Computed values

Task: estimate the DFT-r2SCAN result for ErNiSb<sub>2</sub> (P4/nmm, tetragonal) (remark: 4f moments left out).
Answer: magnetic moment 0.0 μ_B/atom

Q: What does HSE06+D3 give for SrHfS3 (Pnma)?
A: The magnetic moment is 0.0 μ_B/atom.

Q: What does r2SCAN+U give for CuFeO<sub>3</sub> (Cmmm, orthorhombic)?
A: The magnetic moment is 0.0 μ_B/atom.

Task: estimate the vdW-DF-cx result for Zr<sub>3</sub>Te<sub>2</sub> (I4/mmm, tetragonal).
Answer: magnetic moment 0.0 μ_B/atom